{"compound": "AgInGeTe4", "space_group": "No. 82", "method": "r2SCAN+rVV10", "band centre from the valence band top (filled shells, Ge 4s) [eV]": -9.33, "electrons per atom (filled shells, Ge 4p)": 2.5, "electrons per atom (filled shells, Te 5s)": 1.8, "band centre from the valence band top (filled shells, Te 5s) [eV]": -10.99, "electrons per atom (filled shells, Te 5p)": 4.3, "band centre from the valence band top (filled shells, Te 5p) [eV]": -2.48}
{"compound": "Rb2LaReN4", "space_group": "No. 82", "method": "r2SCAN", "hole mass (in the ab plane) [m_e]": 2.2, "hole mass (along c) [m_e]": 5.5}
{"compound": "Ca4V2O9", "space_group": "No. 165", "method": "r2SCAN", "electrons per atom (filled shells, V 3d)": 2.8, "band centre from the valence band top (filled shells, V 3d) [eV]": -3.62, "electrons per atom (filled shells, O 2p)": 5.1, "band centre from the valence band top (filled shells, O 2p) [eV]": -2.28}
{"compound": "La6InSi2", "space_group": "No. 71", "method": "r2SCAN", "net moment [μB/atom]": 0.08}
{"compound": "α-cristobalite SiO2", "method": "r2SCAN", "electron density of states mass [m_e]": 0.54, "effective density of conduction states at 300 K [per cm³]": 9.9e+18, "distance to the next conduction band [eV]": 2.96, "hole mass [m_e]": 2.5, "hole density of states mass [m_e]": 2.2, "effective density of valence states at 300 K [per cm³]": 8.3e+19}
{"compound": "La2CuSb4", "space_group": "No. 115", "method": "r2SCAN+rVV10", "unscreened plasma energy of free electrons [eV]": 4.45, "least unscreened plasma energy over polarisations [eV]": 1.36, "lowest plasmon [eV]": 14.69, "sunlight absorbed by an opaque piece [%]": 46, "daylight through a 10 nm film [%]": 38, "width of hyperbolic range [eV]": 0.36}
{"compound": "C7H7N13O7", "space_group": "No. 2", "method": "r2SCAN+rVV10", "energy above hull [meV/atom]": 471, "cohesive energy [eV/atom]": 4.61, "density [g/cm³]": 1.99}
{"compound": "Sc6Ga2CN", "space_group": "No. 225", "method": "r2SCAN", "colour CIELAB (L*)": 75, "colour CIELAB (a*)": 6, "colour CIELAB (b*)": -6, "colour CIELAB (C*)": 9}